DFT results

At the HSE06 level, Co incorporated on the Si sublattice in 3C-silicon carbide [#216] (3C polytype, charge -2, spin 3/2, about Td symmetry, nucleus: C with 3 Si at 1.82 Å and 1 Co at 2.02 Å, 2.02 Å from the atom with the most spin, mean of 4 alike) shows a ¹³C hyperfine tensor eigenvalue with the smallest absolute value of 2.33 MHz, an A(¹³C) principal value (second largest in magnitude) of -3.44 MHz, a ¹³C hyperfine principal value Azz (largest in magnitude) of -3.44 MHz and a part of the ¹³C hyperfine constant a_iso due to core-electron spin polarization of -1.23 MHz.

According to HSE06, a Be–O defect pair (Be_{C}–O_{C}) in diamond (carbon) (charge -1, spin 1/2, about Cs symmetry, nucleus: C with 4 C at 1.48 to 1.55 Å, 1.48 Å from the atom with the most spin, mean of 2 alike) has a ¹³C hyperfine tensor eigenvalue with the smallest absolute value of -26.5 MHz, an A(¹³C) principal value (second largest in magnitude) of -28.9 MHz, a ¹³C hyperfine principal value Azz (largest in magnitude) of -30.3 MHz and a part of the ¹³C hyperfine constant a_iso due to core-electron spin polarization of 3.47 MHz.